formula  space group  system  method  remark  result
cubic Cu4RhCa  F-43m, cubic  cell parameters taken from CaAgCu4  WC  -  DOS within ~0.2 eV of EF 0.426 states/eV per atom
WCu3Al4  Cmmm  -  r²SCAN  -  DOS within ~0.2 eV of EF 0.307 states/eV per atom
tetragonal PdPtHf4  P4/mmm, tetragonal  -  HSE  -  DOS within ~0.2 eV of EF 0.448 states/eV per atom
tetragonal GaAgTi  P4/nmm, tetragonal  -  r²SCAN+SOC  -  DOS within ~0.2 eV of EF 0.654 states/eV per atom
TiZrSe3Te  P3m1  -  r²SCAN+rVV10  -  DOS within ~0.2 eV of EF 0.304 states/eV per atom
Eu2Bi3  Immm  -  GGA-PBEsol  doubtful  DOS within ~0.2 eV of EF 2.186 states/eV per atom
Ti3Co  Immm  -  HSE  -  DOS within ~0.2 eV of EF 0.776 states/eV per atom; mean Fermi speed 3.359 10⁵ m/s
tetragonal SnPd2Ti  I4/mmm, tetragonal  -  HSE  -  DOS within ~0.2 eV of EF 0.352 states/eV per atom; mean Fermi speed 3.640 10⁵ m/s
hexagonal Al3Cu2Sr  P6/mmm, hexagonal  cell parameters taken from SrAg2Al3  HSE  -  DOS within ~0.2 eV of EF 0.272 states/eV per atom
rhombohedral Ga3InBAs5  R3m, rhombohedral  -  DFT-LDA  -  DOS within ~0.2 eV of EF 0.028 states/eV per atom
tetragonal Ti2YN3  I4/mmm, tetragonal  at 4.5 GPa  r²SCAN  -  DOS within ~0.2 eV of EF 0.393 states/eV per atom
hexagonal LaSiGe  P6/mmm, hexagonal  -  BLYP  -  DOS within ~0.2 eV of EF 0.709 states/eV per atom
GaAlO2  R-3m  -  AM05  -  DOS within ~0.2 eV of EF 0.022 states/eV per atom
hexagonal AlMgY  P-62m, hexagonal  -  DFT-LDA  -  DOS within ~0.2 eV of EF 0.581 states/eV per atom
tetragonal ZnNiYSi2  I-4m2, tetragonal  -  r²SCAN  -  DOS within ~0.2 eV of EF 0.221 states/eV per atom
ZrHfGe2Sb2  P4mm  -  BEEF-vdW  -  DOS within ~0.2 eV of EF 0.362 states/eV per atom